DFT results

As measured, GaN (F-43m) has a band gap of 3.24 eV (zincblende, 300 K, direct). At the PBEsol0 level, beta-GaN shows a calculated minimum direct band gap of 3.271 eV.

Experiment gives MnF2 (P42/mnm) a band gap of 9.0 eV (rutile). According to r2SCAN meta-GGA, rutile MnF2 (P42/mnm) has a calculated minimum direct band gap of 3.061 eV.